Q: What does PET-OMAD-S (machine-learned potential) give for ordered Mg0.5Zn0.5S0.5Se0.5 [P3m1, no. 156] (uniaxial strain ∥ [0001]: -0.8%)?
A: The energy relative to the unstrained cell is 0.407 meV/atom and the uniaxial stress, positive in tension is -0.687 GPa.

Task: estimate the Stillinger-Weber (force field) result for ordered Cd0.2Hg0.8Te [I-4m2, no. 119] ((100) biaxial strain, ε = +1.5%).
Answer: energy relative to the unstrained cell 3.105 meV/atom and mean in-plane stress, positive in tension 0.977 GPa

Task: estimate the PET-OMAD-S (machine-learned potential) result for PdNiGe2 [P2_1/m, no. 11] ((001) biaxial strain, ε = +1%).
Answer: energy relative to the unstrained cell 1.658 meV/atom and mean in-plane stress, positive in tension 1.756 GPa

Task: estimate the SevenNet-0 (machine-learned potential) result for Ru2RhPt [P3m1, no. 156] (uniaxial strain ∥ [1-100]: -2.4%).
Answer: energy relative to the unstrained cell 3.900 meV/atom and uniaxial stress, positive in tension -3.416 GPa

Task: estimate the PET-OMAD-S (machine-learned potential) result for ordered In0.8Ga0.2Sb [Imm2, no. 44] (uniaxial strain ∥ [001]: +2.4%).
Answer: energy relative to the unstrained cell 2.208 meV/atom and uniaxial stress, positive in tension 0.901 GPa

Task: estimate the PET-OMat-S (machine-learned potential) result for GeC5 [P3m1, no. 156] ((0001) biaxial strain, ε = +2.4%).
Answer: energy relative to the unstrained cell 15.89 meV/atom and mean in-plane stress, positive in tension 12.56 GPa

Task: estimate the MACE-MPA-0 (machine-learned potential) result for ordered TiSi0.625Ge0.375 [Pm, no. 6] ((001) biaxial strain, ε = -1%).
Answer: energy relative to the unstrained cell 0.836 meV/atom and mean in-plane stress, positive in tension -0.942 GPa

Task: estimate the SevenNet-0 (machine-learned potential) result for wurtzite GaAs [P63mc] (-2.4% uniaxial strain along [1-100]).
Answer: energy relative to the unstrained cell 3.047 meV/atom and uniaxial stress, positive in tension -1.692 GPa